DFT results

formula; case; theory; remark; NQCC C_Q for ¹⁷O [MHz]; electric field gradient asymmetry parameter
low-density amorphous InGaZnO4 (5.24 g/cm³); "O atom (bonded to 1 In and 3 Zn; 2.84 Å from the defect) at an O vacancy holding two H (charge +2; as one H on metal and a hydroxyl; the missing O was bonded to 1 In, 1 Ga and 1 Zn; nearest metals Ga at 1.6 Å, Zn at 2.0 Å, Zn at 3.0 Å, In at 3.0 Å and In at 3.6 Å)"; r2SCAN meta-GGA; "such values missed their lab check; a learned potential made the glass"; 2.67; 0.67